First-principles data

- Ag8Al3Ga3 in Pm, ordered Pm structure with 42% unlike-atom pairs: PET-OMat-S (machine-learned potential) energy measured from that of the Pm ordering with an unlike-pair fraction of 67% -1.390 meV atom⁻¹
- BiGeSbSe4 in Cm: LDA (remark: doubtful: it includes the strain energy of another functional's geometry) energy measured from that of the Pm ordering with an unlike-pair fraction of 67% 1.642 meV atom⁻¹